HSE06-D3(BJ)//r2SCAN+rVV10 with a ωB97M-V cluster correction predicts that the etch step (*O)3SiF + COF2(g) → (*O)2SiF2 + *OCOF (COF2 breaking the Si-O back bond) on amorphous SiO2 surface with 4.1 fluorine atoms per square nanometer (at the Si that starts bonded to F at 1.56, O at 1.61, O at 1.62 and O at 1.64 Å, whose 1.64 Å bond breaks, 1.45 nm² cell) (remark: r2SCAN+rVV10 missed its lab check on barriers; one patch of a glass that a learned potential made; one site of one small amorphous model; the surface is metastable, as it has a lower form) has a reaction barrier measured from the adsorbed initial state of 1.94 eV, a barrier height relative to the separated reactants of 1.62 eV, an energy barrier for the reverse reaction of 3.24 eV and a largest energy rise from any state to a later one on the reaction profile (overall barrier) of 1.94 eV.
PBEsol on r2SCAN geometries gives Re solute in titanium silicide (TiSi2) (Cmcm) (rich limits set by the pure elements or spontaneous vacancies, ignoring other compounds) (remark: the same calculation in r2SCAN missed its lab check; this route is in doubt) an activation energy for Ti-vacancy-mediated diffusion at equilibrium under Ti-rich conditions, referenced to the most stable site of 9.24 eV and an equilibrium activation energy Q for diffusion via Ti vacancies in the Si-rich limit, measured from its lowest-energy site of 5.32 eV.
DFT-HSE06 predicts that substitutional Mn on the Al site (Mn_Al) in scandium aluminum nitride (ScAl7N8) (Cm) (an ordered alloy, on the 2a site with 4 N neighbours at a mean 1.91 Å) (remark: this method missed its lab check on levels) has a FWHM at 300 K of the luminescence from electron capture by a centre of charge 0 of 0.66 eV.
LAK gives interstitial C in a TiN(001)/m-HfO2(010)/TiN(001) stack with an excess of 7.5 O per nm² (0.7 Å from the electrode's outer plane at interface 1, 9.4×10¹³ per cm²) (remark: one site in one model; not checked against measurements) a formation energy at the electrode's Fermi level (against graphite) of 1.98 eV.
DFT-r2SCAN predicts that an In atom (bonded to 5 O at 2.04 to 2.35 Å) in amorphous In-Ga-Zn-O (In:Ga:Zn = 1:3:6) (defect-free, quenched sample 5) (remark: such values missed their lab check, which had only other elements; a learned potential made the glass) has a QCC C_Q for In-115 of -138 MHz and an asymmetry parameter of the nuclear quadrupole interaction of 0.77.
DFT-r2SCAN gives the Mg–O complex (Mg_Si–O_i) in 4H-SiC (in its lowest form at each charge) (remark: not checked against measurements) an algebraically smallest eigenvalue of P_ij, the elastic dipole tensor, in the -1 charge state with E_F at the valence-band edge (positive if the crystal expands) of 15.7 eV, an intermediate principal value of the elastic dipole tensor (positive = expansive) for charge state -1, Fermi level at the VBM of 17.3 eV and a largest elastic dipole eigenvalue at charge -1, Fermi energy at the valence-band maximum (positive if the lattice expands) of 38.0 eV.
r2SCAN-D4//rev-vdW-DF2 predicts that solid Ir(thd)3 (molecular crystal, space group C2/c, 4 formula units per primitive cell, hypothetical packing copied from the Sc analogue, an ordered model of a disordered crystal) (remark: the same calculation in rev-vdW-DF2 missed its lab check on differences between like compounds) has a vibrationless sublimation energy Δ_subE at 0 K of 122.7 kJ/mol, a ΔH_sub(298 K) estimated as ΔE_static − 2RT of 117.8 kJ/mol and a dispersion component (D4) of the static energy of sublimation of 107.0 kJ/mol.
harmonic transition-state theory on r2SCAN+rVV10//rev-vdW-DF2 predicts that the elementary step N2H4* + O* ⟶ NH2NH* + OH* on O-precovered Ru(10-15) at 8.9 O per nm² (1.35 nm² cell) (remark: the same calculation in rev-vdW-DF2 missed its lab check on clean surfaces' barriers; the layer rearranges into a higher form than its reference, and a lower one may exist; the search may have missed a lower arrangement of the layer) has a log10 of the forward rate constant in s⁻¹ at 200 °C, per site at unit coverages of 7.5, a log10 of the forward rate constant in s⁻¹ at 300 °C, per site at unit coverages of 8.3, a log10 of the forward rate constant in s⁻¹ at 400 °C, per site at unit coverages of 9.0 and a common logarithm of the rate constant of the back reaction in s⁻¹ per site, at 300 °C and unit coverages of 8.9.
DFT-r2SCAN predicts that an O atom (bonded to 3 Ga; 3.25 Å from the defect) at an O vacancy with one H 2.9 Å away (charge -1; as H on metal; the missing O was bonded to 4 Ga; the metals nearest to the vacant site are Ga at 1.4 Å, Ga at 1.5 Å, Ga at 2.4 Å, Ga at 3.5 Å and Ga at 3.8 Å) in amorphous ternary oxide containing indium and gallium in a mole ratio of 1 to 5 (remark: such values missed their lab check; a learned potential made the glass; metals trap two of the electrons, and in HSE06 such forms are almost never as stable as charge +1) has a nuclear quadrupole coupling constant C_Q of ¹⁷O of 6.09 MHz and an asymmetry parameter of the nuclear quadrupole interaction of 0.28.
DFT-r2SCAN gives substitutional Ag on the Nb site (Ag_Nb) in B-Nb2O5 (remark: the spin is unsure) a local magnetic moment on the Ag atom in charge state +5, within its PAW sphere of 0.00 Bohr magnetons, a local magnetic moment on the Ag atom in charge state +3, within its PAW sphere of 0.06 Bohr magnetons and a local magnetic moment on the Ag atom in charge state -3, within its PAW sphere of 0.50 Bohr magnetons.
HISS + transition-state theory with r2SCAN prefactors predicts that interstitial H in amorphous In-Si oxide (In:Si = 14:1) (remark: a learned potential made the glass; the activation energy is too high, to judge by measurements on In-Ga-Zn oxides) has a standard deviation across samples of the Arrhenius activation energy of defect diffusion, charge state +1, 100 to 400 °C of 0.15 eV.
r2SCAN+rVV10//rev-vdW-DF2 predicts that the reaction Rh(acac)(cod)(g) + 21/2 O3(g) → Rh(s) + 11 CO2(g) + 2 CO(g) + 19/2 H2O(g) (acac: acetylacetonate, cod: 1,5-cyclooctadiene) (remark: this method missed its lab check, putting depositions too far uphill) has a ΔE_elec of reaction of -80.64 eV, a free energy of reaction, ΔG_r, at 200 °C and a partial pressure of 1 bar for each gas of -88.20 eV, a free energy of reaction, ΔG_r, at 300 °C and a partial pressure of 1 bar for each gas of -89.81 eV and a free energy of reaction, ΔG_r, at 400 °C and a partial pressure of 1 bar for each gas of -91.40 eV.